DFT results

| Crystal | Case | Theory | Remark | Ground-state intrinsic atomic orbital (IAO) charge on the nitrogen atom [e] |
|---|---|---|---|---|
| Si3N4 on the polar faces of Al0.25Ga0.75N | N atom (bonded to 3 Si at 1.73 to 1.86 Å; 3.0 Å from the defect's centre; 3.9 Å into the amorphous Si3N4 from the interface at the N face (000-1) of Al0.25Ga0.75N) at an N vacancy (charge +2; spin moment 1 μB; 1.8 Å into the amorphous Si3N4 from the interface at the N face (000-1) of Al0.25Ga0.75N) in a stack | HSE06 | one small model of the interface | -1.03 |